Calculations on WSi2 (I4/mmm) (0.2 at.% excess Si) with r²SCAN + dilute-defect thermodynamics (remark: this method missed its lab check on diffusion in compounds; may not be converged with the cell's size) yield an effective activation energy of Si vacancy diffusion along the c axis at 300 °C (formation + migration) of 4.31 eV, an effective activation energy of W vacancy diffusion along the c axis at 300 °C (formation + migration) of 7.92 eV and an effective activation energy of Si interstitial diffusion along the c axis at 300 °C (formation + migration) of 7.46 eV.